LDA predicts that AgAlGeSe4 [#82] has an elastic-constant Debye temperature T_D of 226.4 K.
HSE06 gives InGa2AlP4 [#82] an elastic-constant Debye temperature T_D of 421.2 K.
r2SCAN predicts that Ba4AsTe2I [#139] (on the lattice of Ba4SbTe2I) has an elastic-constant Debye temperature T_D of 168.9 K.
PET-OMat-S (machine-learned potential) gives SrGeSe2 [#26] an elastic-constant Debye temperature T_D of 227.1 K.
r2SCAN predicts that SiC [Pnnm] has an elastic-constant Debye temperature T_D of 1118 K. Experimentally, SiC (3C, F-43m) has a Debye temperature of 1200 K (300 K).
PET-OMat-S (machine-learned potential) gives Ga4AlB3As8 [Pmm2] an elastic-constant Debye temperature T_D of 389.1 K.
PBEsol predicts that Cr3Ge [#225] (remark: doubtful) has an elastic-constant Debye temperature T_D of 425.1 K.
PBEsol gives Ru2Cu7 [Immm] an elastic-constant Debye temperature T_D of 411.5 K.
PBEsol predicts that Ca3SO6 [#148] (on the lattice of Ca3SeO6) has an elastic-constant Debye temperature T_D of 538.0 K.
PBEsol predicts that Sr4AuZn3 [Pmm2] has an elastic-constant Debye temperature T_D of 166.6 K.
HSE06 predicts that InNiGaF6 [P312] has an elastic-constant Debye temperature T_D of 247.4 K.
PBEsol predicts that CrNi2 [#62] has an elastic-constant Debye temperature T_D of 512.2 K.
r2SCAN predicts that vanadium diarsenide (VAs2) [#139] has an elastic-constant Debye temperature T_D of 390.9 K.
PBEsol predicts that BaAuGa2 [Cmcm] has an elastic-constant Debye temperature T_D of 191.2 K.
LDA gives RbScTe2 [#166] an elastic-constant Debye temperature T_D of 221.6 K.
PBEsol predicts that CaPdAg [#74] has an elastic-constant Debye temperature T_D of 279.1 K.
PBE0-1/3 predicts that sodium dimolybdate (Na2Mo2O7) [#2] has an elastic-constant Debye temperature T_D of 256.5 K.
PBEsol predicts that Pd6CuAl2 [Fmmm] has an elastic-constant Debye temperature T_D of 349.4 K.
r2SCAN predicts that ZrCdAl2 [#123] (on the lattice of ZrGaAl2) has an elastic-constant Debye temperature T_D of 484.5 K.
HSE06 gives LiSb3O4Br2 [Amm2] (on the lattice of LiSb3O4Cl2) an elastic-constant Debye temperature T_D of 316.1 K.
LDA predicts that CrAl [#129] has an elastic-constant Debye temperature T_D of 645.1 K.
r2SCAN predicts that KAgH3 [#139] has an elastic-constant Debye temperature T_D of 275.8 K.
r2SCAN predicts that Nb5Pb [Cmmm] has an elastic-constant Debye temperature T_D of 295.9 K.
PBEsol gives wurtsalt ZnZrN2 [#156] an elastic-constant Debye temperature T_D of 533.4 K.
r2SCAN gives Pb4MgS2Se3 [#166] an elastic-constant Debye temperature T_D of 224.1 K.
PET-OMat-S (machine-learned potential) gives TiPtSi [#189] an elastic-constant Debye temperature T_D of 377.1 K.
r2SCAN predicts that Zr4Mo4SiGe3 [#6] has an elastic-constant Debye temperature T_D of 451.9 K.
PBEsol gives LaCsSe2 [#166] an elastic-constant Debye temperature T_D of 194.5 K.
HSE06 predicts that SrCF [C2/m] has an elastic-constant Debye temperature T_D of 281.1 K.
r2SCAN gives BaLuTe2Cl [#123] an elastic-constant Debye temperature T_D of 207.6 K.
PBEsol predicts that Ga5Te6 [#12] has an elastic-constant Debye temperature T_D of 226.9 K.
PBEsol gives GaVS4 [Pnc2] an elastic-constant Debye temperature T_D of 407.7 K.